Task: estimate the r²SCAN+rVV10 result for a free-standing (101) film of 8 cation layers cut from polar orthorhombic (Pca21) ZrO2 (polar axis c, with 2 × (O replaced by 2 F) on each face per 37 Å² cell) (remark: not checked against measurements; it may have no barrier to the lower form; only metastable).
Answer: mean bond length of F bound to 3 cations (inside the film) 2.26 Å and mean Bader charge of F bound to 3 cations (inside the film) -0.81 e